Simulation summary

Crystal  Space group  Case  Functional  Remark  Surface energy σ [J/m2]
Cu2ZnSiTe3S  Cm  (001) surface  r²SCAN  may be polar  0.8
In$_6$Ni$_4$Ho(110) surface  I-42m  spin polarization neglected  r²SCAN  -  1.2
RhPrSi$_2$(061) surface  Cmcm  -  r²SCAN  -  1.4
BaMgSe$_2$O$_6$(011) surface  P2$_1$/c  -  r²SCAN+rVV10  -  0.6
AuMg$_2$Gd(112) surface  Cmcm  -  r²SCAN  -  1.0
Al$_5$Sb$_3$Te$_3$(010) surface  Cm  -  r²SCAN+rVV10  -  0.7
terbium titanate(331) surface  Fd-3m  -  r²SCAN  -  1.2
IrNiEr(013) surface  Imma  spin polarization neglected  r²SCAN  -  1.9
LuSnSbO6  P312  (0001) surface  r²SCAN  -  1.4
InAgTeSe(22-3) surface  Cc  -  r²SCAN+rVV10  -  0.5
RhScO$_3$(001) surface  P2$_1$/c  -  r²SCAN  -  2.1
Nb$_2$Si(312) surface  I4/mcm  -  r²SCAN  -  2.6